{"compound": "monoclinic lanthanum scandate", "space_group": "P21/m", "method": "PBEsol", "lowest Γ-point phonon frequency excluding acoustic modes (imaginary reported as negative) [1/cm]": 104.0}
{"compound": "cubic Sc4SeS3", "space_group": "Pm-3m", "method": "r2SCAN", "mean density of states in a window of roughly ±0.4 eV centred on EF [states/eV per atom]": 0.570}